[PBEsol+DMFT] hexagonal Ga2 Rh3 Sr1 (P6/mmm, #191): largest paramagnetic-state d-shell local moment at long times = 0.058 μ_B, max. d-shell μ_inst = 1.134 μ_B, mass enhancement m*/m = 1.117
[N12] monoclinic In3 S1 Se1 (P2/m, #10): mean density of states in a window of roughly ±0.4 eV centred on EF = 0.209 states/eV per atom, formation energy referenced to the R-3m phases of In3Se2 and In3S2 = 5.684 meV/atom